First-principles data

Cs2Se in P42/mnm; r2SCAN+rVV10; volume 58.9 Å³/atom
O$_5$Pb$_2$TiZn in I4mm; vdW-DF-cx; volume 15.0 Å³/atom